| formula | space group | system | theory | remark | result |
|---|---|---|---|---|---|
| Sr$_2$Ca$_2$Cu(PO$_4$)$_3$ | I-4, #82 | - | DFT (r2SCAN) | - | mean atomic volume 13.7 Å3/atom |
| Ru$_3$Zn (0001) surface | P-3m1, #164 | - | DFT (r2SCAN) | - | surface energy 1.00 J/m² |
| MgZr2N3 | P-3m1 | - | DFT (r2SCAN) | - | magnetic moment 0.00 μB/atom |
| Cr1 O8 Re1 Tl1 | P-3, trigonal | - | r2SCAN+rVV10 | - | shear modulus G 11 GPa; Young's modulus E 28 GPa |
| Sr4Ti3Nb2O15 | R-3m | - | DFT (r2SCAN) | - | bulk elastic modulus 194 GPa |
| AlAsO$_3$ | R-3, #148 | - | hybrid DFT (HSE06) | - | computed smallest direct gap 6.13 eV; crystal density 3.44 g/cm^3; energy relative to the most stable decomposition products -6 meV per atom |
| Mn$_2$CoGa | Imm2, #44 | - | DFT (r2SCAN) | - | mean atomic volume 13.1 Å3/atom |
| Au2Si9O19 | Cmcm | - | hybrid DFT (HSE06) | - | computed smallest direct gap 4.34 eV; computed E$_g$^SOC 4.07 eV; crystal density 2.61 g/cm^3; energy relative to the most stable decomposition products 50 meV per atom |
| La6WO12 | R-3 | - | hybrid DFT (HSE06) | - | computed smallest direct gap 4.63 eV; computed E$_g$^SOC 4.49 eV |
| Ti$_2$ZnO (10-10) surface | P6$_3$/mmc, #194 | - | DFT (r2SCAN) | - | surface energy 1.42 J/m² |
| Rh4CuZn5 | P4/m | - | DFT (r2SCAN) | - | mean atomic volume 13.2 Å3/atom |
| Hf$_3$NbSi$_4$As$_4$ | Pmma, #51 | - | DFT (r2SCAN) | - | magnetic moment 0.00 μB/atom |
| half-Heusler ZrNiSn (100) surface | - | slab: large | the study of adsorption in HSE06 (starting from r2SCAN's structures) | - | adsorption energy E$_{ads}$ of CO calculated with the HSE06 hybrid functional -1.81 eV |
| Na$_3$Bi$_2$O$_6$ | P2, #3 | - | hybrid DFT (HSE06) | - | computed bandgap 1.15 eV |
| Ba$_2$PdO$_3$ | Immm, #71 | - | hybrid DFT (HSE06) | - | computed bandgap 1.68 eV |
| ZnBe$_3$Se$_4$ | Amm2, #38 | - | derived from a search for surface states (r2SCAN+rVV10) | may differ on a face or cut of like energy | bulk bandgap retention at the surface with a semilocal functional 91 % |
| GaV$_3$O$_8$ (010) surface | Cm, #8 | - | r2SCAN+U+rVV10 | - | surface energy 0.99 J/m² |
| Co$_3$CuGe$_4$ | Pm, #6 | - | DFT (r2SCAN) | - | formation energy -0.03 eV per atom |
| Y$_3$CoSi$_4$ | P-62c, #190 | - | DFT (r2SCAN) | the magnetic order is undecided | magnetic moment 0.03 μB/atom |
| Ca$_2$AcPBr$_4$ | P3m1, #156 | - | DFT (r2SCAN) | - | computed bandgap 2.46 eV |
| LiFe2Ir4Ga | I41/amd | - | DFT (r2SCAN) | - | magnetic moment 1.05 μB/atom |
| IrMo$_2$O$_6$ | P4$_2$/mnm, #136 | - | DFT (r2SCAN) | - | crystal density 8.09 g/cm^3; cohesive energy 5.64 eV per atom; total density of states (TDOS) at E$_F$ 0.224 per eV per atom |
| La2AcNi6B6C3 | I4/mmm | (116) surface, no spin | DFT (r2SCAN) | - | surface energy 1.20 J/m² |
| La$_5$Ni$_2$PtGa$_2$Si$_3$BrF | R3m, #160 | - | r2SCAN+rVV10 | the magnetic order is undecided | magnetic moment 0.02 μB/atom |